When an Y-on-Zr substitution in zirconium boride in P-3m1, no. 164 (substituted fraction x = 1/18) is calculated with PBEsol, the density of states within about 0.4 eV of the Fermi energy is 0.079 states/eV per atom.

We ran r2SCAN on Ca2Ag(100) surface in I4/mmm, no. 139 (d_slab = 7.3 Å) and found that its calculated band gap is 0.0 eV.

We ran r2SCAN on a (100) film of CaVO3 (about 8 Å thick) (remark: doubtful) and found that its E_vac − EF is 4.1 eV.

When a neutral Fe interstitial in BaFe2C2 in I4/mmm, no. 139 (25-atom supercell) is calculated with r2SCAN (remark: doubtful), the density of states within about 0.4 eV of the Fermi energy is 0.577 states/eV per atom, the spin polarisation near the Fermi level is -28.84 %, the net spin magnetic moment per cell is 4.344 Bohr magnetons and the largest local spin magnetic moment μ_spin is 1.493 Bohr magnetons.

When Fe13Ge3 in Pm-3m, no. 221 is calculated with SCAN+rVV10, the density of states within about 0.4 eV of the Fermi energy is 0.674 states/eV per atom, the spin polarisation near the Fermi level is -44.96 % and the largest local spin magnetic moment μ_spin is 2.746 Bohr magnetons.

When the (110) surface of Zr2Pt2AlBi in I-42d (6.7 Å film) is calculated with HISS+SOC (remark: doubtful: it includes the strain energy of another functional's geometry), the surface energy σ is 1.8 J/m^2.

When a sheet of TiMo2S6 in Cm (1 layer) is calculated with rVV10, the ionization potential (IP) is 6.3 eV.

We ran MACE-MPA-0 (machine-learned potential) on a neutral Sb vacancy defect (next to 10 Zr) in Zr10MnSb5 in C2, no. 5 (32-atom supercell, referenced to the pure elements) and found that its formation energy E_f is 3.8 eV.

When Lu substituting for Bi (3-fold site) in laitakarite (Bi4Se3) in R-3m (1 in 16) is calculated with HSE06+D3(BJ), the calculated ε(lowest unoccupied) − ε(highest occupied) is 0.000 eV.

When a Cl-on-O substitution (1-fold site) in a sheet of cupric sulfate (substituted fraction x = 1/16) is calculated with SOGGA (remark: not the ground state; doubtful), the E_vac − EF is 6.4 eV.

We ran r²SCAN+SOC on K3WS4(001) surface in I-43m, no. 217 (d_slab = 11.4 Å) (remark: doubtful: it includes the strain energy of another functional's geometry) and found that its surface energy σ is 0.3 J/m^2.

We ran r2SCAN on HfRhNiZn(100) surface in I-4m2, no. 119 (d_slab = 4.0 Å) and found that its surface energy σ is 2.0 J/m^2.

When the (010) surface of GeO2 in Cc (8.9 Å film) is calculated with r2SCAN (remark: doubtful: the cells may differ in a second way, such as a distortion that only some of them made, so their differences needn't come from the stated change), the surface energy σ is 0.8 J/m^2.

When a neutral Ag vacancy in ScAgZrS4 in Imma (28-atom cell, from the pure elements) is calculated with optB88-vdW (remark: doubtful: it includes the strain energy of another functional's geometry), the formation energy E_f is 1.0 eV.

When a Si-on-B substitution (next to 4 N) in B5N3P2 in Imm2, no. 44 (substituted fraction x = 1/35) is calculated with TM, the calculated ε(lowest unoccupied) − ε(highest occupied) is 0.000 eV.

We ran rev-vdW-DF2 on BaSr4Ca in P4/mmm, no. 123 and found that its calculated band gap is 0.0 eV.

When TaTi2O6 in P42/mnm, no. 136 is calculated with SevenNet-l3i5 (machine-learned potential), the enthalpy of formation is -2.9 eV per atom.

When Tl substituting for In in In2SbBi in P-4m2 (1 in 16) is calculated with BEEF-vdW (remark: doubtful: it includes the strain energy of another functional's geometry), the ΔE_sub is 0.5 eV.

When a neutral Zn interstitial in SrZn2P2 in P-3m1, no. 164 (30-atom supercell, referenced to the pure elements) is calculated with BEEF-vdW, the formation energy E_f is 2.3 eV.

We ran mBJ on a neutral Zr vacancy defect in ordered ZrSn0.5Si0.5Te in P-4m2, no. 115 (24-atom supercell) and found that its calculated ε(lowest unoccupied) − ε(highest occupied) is 0.000 eV.

When Hf2Au2In in P42/mnm is calculated with HSE06, the density of states within about 0.4 eV of the Fermi energy is 0.409 states/eV per atom.

We ran PBEsol on a C-on-B substitution in Sr2Pt6BSb in R-3m, no. 166 (substituted fraction x = 1/4) and found that its ΔE_sub is 1.8 eV.

We ran PBEsol on Cu substituting for Ir in Ti6IrBi in Pm-3 (1 in 4) and found that its density of states within about 0.4 eV of the Fermi energy is 1.123 states/eV per atom.

We ran LDA on Au4Ag2Li3 in C2/m, no. 12 and found that its density of states within about 0.4 eV of the Fermi energy is 0.251 states/eV per atom.

We ran PBEsol on TiNb4Mo5 in P4/mmm, no. 123 and found that its enthalpy of formation is -0.1 eV per atom.

We ran PBEsol on a thin film exposing the (0001) face of Fe2Al (slab thickness ca. 10 Å, Miller indices {111} in the underlying cubic lattice, Mn substitution at the outermost Fe positions) and found that its calculated band gap is 0.0 eV.

When a La-on-Nb substitution in A15 Nb3Au (doped with 16.7% lanthanum) is calculated with r2SCAN, the length of lattice vector a is 5.385 Å, the average distance from the impurity site to the 14 nearest atoms is 3.171 Å and the volumetric strain based on volume per atom is 10.02 %.

When ordered Ba0.5Sr0.5CaZnN2 in Amm2, no. 38 is calculated with HSE06, the enthalpy of formation is -0.5 eV per atom.

We ran BEEF-vdW on Nb2Ru3In(110) surface in P4/mmm, no. 123 (d_slab = 9.0 Å) (remark: doubtful: it includes the strain energy of another functional's geometry) and found that its surface energy σ is 1.7 J/m^2.

We ran SevenNet-l3i5 (machine-learned potential) on a Sn-on-Ta substitution in ordered Ta0.5Nb0.5NiAl2 in Cm, no. 8 (substituted fraction x = 1/4) and found that its ΔE_sub is 1.3 eV.

When Hf2RuRh(110) surface in P4/mmm, no. 123 (d_slab = 9.1 Å) is calculated with PBEsol, the surface energy σ is 2.0 J/m^2.

We ran vdW-DF3-opt1 on HfTi7Al2N6 in P3m1 and found that its enthalpy of formation is -1.7 eV per atom.